hydroxylated α-Al2O3(0001) termination with 15.3 μ-OH/nm², Mo atom (in C10H24MoN3; bonded to 3 N, and to O of the surface) of the adsorbed product of the step O-H* + Mo(NtBu)2(NMe2)2 → O-Mo(NtBu)2(NMe2)* + HNMe2, surface concentration Γ = 0.73 nm⁻² by PBEsol ΔSCF on r2SCAN+rVV10 geometries (remark: not checked against measurements; the product may have lower forms; less sure for a transition metal in a compound) => core-level Mo 3d5/2 binding-energy shift (relative to Mo bonded to 4 N in gaseous Mo(NtBu)2(NMe2)2) -0.19 eV
AlAs [F-43m], Se substituting for As at an intrinsic stacking fault (ISF) on (111), net charge +1 e by PBEsol on r2SCAN geometries (remark: not checked against measurements) => dopant segregation energy at the site closest to the fault plane, taken from the side of the polar fault with the lower dopant energy, negative values meaning segregation is favored 0.025 eV, minimum segregation energy over sites near the planar fault, for the side of the polar fault on which the defect has the lower energy, negative if bound to the fault 0.002 eV
the gas-phase ion-pair formation e⁻ + BMeF → BMe⁺ + F⁻ + e⁻ by ωB97M-V//ωB97X-D3(BJ) (remark: not checked against measurements) => thermochemical threshold E_th(0 K) 11.34 eV
surface-hydroxylated anatase TiO2(001) (4.7 OH_t/nm²), C atom (in C6H19N2Si, which has no bond to the surface; bonded to 3 H and Si; C-Si 1.85 Å) of reacted SiMe2(NMe2)2 (turned into C6H19N2Si (with H from the slab, with no bond to the surface)), surface concentration Γ = 0.78 nm⁻² by r2SCAN ΔSCF on r2SCAN+rVV10 geometries (remark: its lab check passed, but had no case like this; the real surface's full reconstruction is left out; other products may be lower) => C 1s core-electron binding energy (CEBE) from the adsorbate-free substrate's vacuum level on a scale anchored to one measured line 290.45 eV
aqueous cleavage of the Si-O bond of Si(CH=CH2)(OH)2-OSiH3 (a cluster model of a low-k film or a silane's monolayer) by H3PO4, explicit solvation by 3 further H2O, 1 mol dm⁻³ etchant, by an associative mechanism by ωB97M-V/SMD//B3LYP-D4 (remark: this method missed its lab check) => electronic energy of the reactant complex relative to the isolated reactants -48.6 kJ/mol, electronic energy of TS1 (Si–O bond formation) relative to the isolated reactants -11.7 kJ/mol, electronic energy of intermediate 1 (adduct) referenced to the infinitely separated reactants -13.8 kJ/mol, second-step (H transfer) transition-state electronic energy relative to the reactants at infinite separation 12.4 kJ/mol, E_el(INT2, adduct) − E_el(separated reactants) -10.0 kJ/mol, ΔE(TS3, Si–O cleavage) relative to isolated reactants -5.3 kJ/mol
F-Si(100) surface (2×1, 1 F on each dimer atom), etch step (*Si)SiF3 + HCl(g) → *SiH + SiClF3(g) (HCl breaking the last Si-Si back bond; once the site has reacted with 2 F2), in-plane cell area of 1.18 nm² by HSE06-D3(BJ)//r2SCAN+rVV10 (remark: its k-points omit Γ, so the gap may be too wide; may include the relief of strain in an etched pit) => calculated thin-slab band gap including surface states after the reaction step and removal of any gaseous product 2.09 eV, position of the slab's highest occupied electronic level after the step and loss of any gaseous product (vacuum level set to zero) -7.17 eV, slab LUMO energy vs. vacuum after reaction, with any gas-phase product removed -5.08 eV
amorphous Si4O5N2 network, reaction Si-N + NH3 → Si-NH2 + H-N of one molecule with one Si-N bond, one site selected as typical, initial bond length 1.71 Å, attacked Si linked to 1 O and 3 N, leaving-group N to 3 Si at 113° and 119° to the bond being broken by r2SCAN+rVV10 (remark: not checked against measurements; a learned potential made the glass; other bonds change too) => pre-reactive complex energy relative to the separated reactants (free molecule and empty glass) -0.55 eV
monoclinic (P21/c) Hf0.5Zr0.5O2 with Y on 6.25% of the cation sites, Ti on 3.12% of the cation sites and compensating vacancies on 1.56% of the O sites, stress-free, one quasi-random Zr15Hf14Y2TiO63 cell by hybrid DFT (HSE06) => orientationally averaged static dielectric constant, clamped cell 18.3, smallest principal component of the clamped static dielectric tensor 16.0, intermediate principal static dielectric constant at constant strain 18.7, maximum principal static dielectric constant, strain-clamped 20.1
α-cristobalite SiO2(101) with 4.9 NH2 per nm², band of the antisymmetric N-H stretch of weakly hydrogen-bonded NH2 bonded to Si (7 modes per cell) at the reacting site before the step N-H* + HfCl4 → N-HfCl3* + HCl, 1.6 nm² cell by r2SCAN+rVV10 (remark: one of several forms of this termination) => average bond length for the stretching mode 1.011 Å, interatomic force constant along the bond axis, from the Cartesian Hessian 42.1 eV/Å²
a-InGaZnO (In:Ga:Zn = 2:1:1), Ga atom (bonded to 4 O; to 5 O without the defect; 3.95 Å from the defect) at an O vacancy (charge +2; the missing O was bonded to 4 In; nearest metals In at 2.1 Å, In at 2.5 Å, In at 2.6 Å, In at 2.7 Å and Zn at 3.6 Å) by DFT (r2SCAN) (remark: such values missed their lab check; a learned potential made the glass) => C_Q (e²qQ/h) of ⁷¹Ga 22.0 MHz, EFG asymmetry parameter η 0.56
near-interface Ga dangling bond backed by three N, Si3N4 on the polar faces of Al0.25Ga0.75N, 0.6 Å into the Al0.25Ga0.75N from interface 1, the metal face, (0001), of Al0.25Ga0.75N against Si3N4, total charge 0, reaction: Ga• + H2 → Ga-H + H by hybrid DFT (HSE06) (remark: one path at one site in one model; the released atom ends up bonded, not free; an end point may not be fully relaxed; the path dips below its start; not checked against measurements) => E_FS − E_IS 0.26 eV
F on O's site in amorphous InGaZnO4 of low density (4.75 g/cm³), charge +1, as a fluoride ion, with F bonded to Ga at 2.04 Å, In at 2.18 Å by DFT (r2SCAN) (remark: a learned potential made the glass) => maximum harmonic wavenumber ν̃_max of the defect atoms, host held fixed 363 cm^-1, Bader partial charge on that fluorine -0.80 e
gaseous NiOF, name: fluorooxonickel by CCSD(T)//ωB97X-D3(BJ) (remark: not checked against measurements) => vertical ionization energy 12.24 eV, electron affinity (vertical) 3.09 eV, EA_ad 3.10 eV, anion vertical detachment energy 3.21 eV
β-Ga2O3 film (C2/m phase, (001) orientation, free-standing, 6 cation layers), indexed on a 12.2 × 3.0 × 5.8 Å cell, 2×1 cell, with 1 × (O added as a peroxide) on each face per 37 Å² cell by r2SCAN+rVV10 (remark: not checked against measurements) => mean interplanar spacing of cation planes 1 and 2 over both film surfaces, indexed from each surface inwards 2.744 Å, mean interplanar spacing of cation planes 2 and 3 over both film surfaces, indexed from each surface inwards 2.931 Å, mean interplanar spacing of cation planes 3 and 4 over both film surfaces, indexed from each surface inwards 2.707 Å
cubic ZnSe, substitutional Ta impurity at the Zn site by DD-RSH-CAM => zero-phonon energy for electron capture at a centre of charge +2 2.00 eV, Franck-Condon shift d_FC for capture of an electron by a center of charge +2 0.33 eV, avg. phonon energy (e⁻ capture at q = +2) 26 meV, S (Huang–Rhys, lower bound) for e⁻ capture at q = +2 12.5, classical activation energy for non-radiative electron capture by a centre of charge +2 2.12 eV, E_em (radiative e⁻ capture, initial charge +2) 1.67 eV
Ge(100)-2×1 saturated with one OH and one H per dimer (OH groups aligned on one side of the row), band of the O-H stretch of OH bonded to Ge and Hf (one mode per cell) at the reacting site after the step O-H* + HfCl4 → O-HfCl3* + HCl, simulation cell of 1.3 nm² by r2SCAN+rVV10 (remark: the product may have lower forms) => harmonic normal-mode frequency 3634 cm^-1, anharmonicity-corrected wavenumber (Morse model) 3438 cm^-1, harmonic frequency of the deuterated isotopologue (D replacing H) 2644 cm^-1
diamond (C), interstitial N atom, defects of charge +1 at 1 × 10²⁰ cm⁻³, no scattering by free electrons or holes by HSE06 (partly with r2SCAN force constants) + T-matrix and Boltzmann transport (remark: the same calculation in r2SCAN missed its lab check on dopants that give free carriers; from a small supercell, whose images affect the defect strongly) => defect contribution to the mean phonon scattering rate at 4 THz 1.8 ns⁻¹, defect contribution to the mean phonon scattering rate at 6 THz 14 ns⁻¹, defect contribution to the mean phonon scattering rate at 8 THz 180 ns⁻¹, defect contribution to the mean phonon scattering rate at 12 THz 270 ns⁻¹, defect contribution to the mean phonon scattering rate at 16 THz 160 ns⁻¹, defect contribution to the mean phonon scattering rate at 24 THz 110 ns⁻¹
reaction CHFBr(g) + e⁻ → CFBr(g) + H⁻(g) by B2GP-PLYP-D3(BJ)//ωB97X-D3(BJ) (remark: not checked against measurements) => thermochemical threshold E_th(0 K) 2.79 eV
a-InGaZnO (In:Ga:Zn = 1:3:6), H atom (neighbours Ga at 1.78 Å (which has 3 O), Zn at 1.88 Å (3 O), Zn at 1.95 Å (3 O); nearest O at 2.68 and 2.73 Å) at an O vacancy holding one H (charge -1; as H on metal; the missing O was bonded to 1 Ga and 3 Zn; nearest metals Ga at 1.8 Å, Zn at 1.9 Å, Zn at 2.2 Å, Zn at 2.6 Å and Zn at 3.3 Å) by DFT (r2SCAN) (remark: such values missed their lab check, which had only other elements; a learned potential made the glass; metals trap two of the electrons, and in HSE06 such forms are almost never as stable as charge +1; the sign means little, as η is near 1) => electric quadrupole coupling constant C_Q of the ²H nucleus -0.028 MHz, EFG asymmetry parameter η 0.92
bare (111) face of copper, reaction HfCp(NMe2)3 → C11H22HfN3* + H* (by C-H scission; HfCp(NMe2)3 = (cyclopentadienyl)tris(dimethylamido)hafnium) at a full inhibitor layer of butanethiol (bound by BuSH → C4H9S* + ½ H2; 6.1 per nm²), less one molecule per cell,, in-plane cell area 1.48 nm², pressure of the gas 10 Pa by transition-state theory on optB88-vdW//r2SCAN+rVV10 (remark: not checked against measurements; a product has no bond to the surface, and might desorb; a surface atom is drawn up, over an unknown barrier; an unconfirmed saddle; assumes that the H is carried off; with estimated vibrations) => base-10 logarithm of the per-site net rate in s⁻¹ at 150 °C, assuming no competing reactions -19.3, base-10 logarithm of the per-site net rate in s⁻¹ at 250 °C, assuming no competing reactions -16.1, base-10 logarithm of the per-site net rate in s⁻¹ at 350 °C, assuming no competing reactions -13.9
β-Si3N4 [P63/m], substitutional Cr impurity at the Si site, total magnetization (μB): 3 for q = -1, 4 for q = -2 by DFT (r2SCAN) (remark: such energies were too low in their lab check) => vertical photoluminescence energy for electron capture at charge -1 0.56 eV, vertical absorption energy for exciting an electron from the defect at charge -2 to the conduction band 1.94 eV, vertical emission energy for recombination of a valence band hole with the defect in charge state -2 3.05 eV, vertical photoionization energy for hole emission from charge state -1 4.43 eV
sphalerite-structure Al0.67Sc0.33N:Y (8.33 at.% of cations), fully relaxed, single Al28Sc16Y4N48 SQS by DFT (LDA) (remark: the same calculation in HSE06 missed its lab check) => calculated E_gap (counting any defect levels) 2.47 eV
gaseous PdS, name: palladium monosulfide by CCSD(T)//ωB97X-D3(BJ) (remark: not checked against measurements) => vertical ionization energy 8.59 eV, adiabatic ionisation potential (AIP) 8.59 eV, electron affinity (vertical) 1.94 eV, EA_ad 1.95 eV, anion vertical detachment energy 1.97 eV
gas-phase ion-pair formation e⁻ + Ge(NMe2) → Ge⁺ + NMe2⁻ + e⁻ by CCSD(T)//ωB97X-D3(BJ) (remark: not checked against measurements) => thermochemical threshold E_th(0 K) 10.52 eV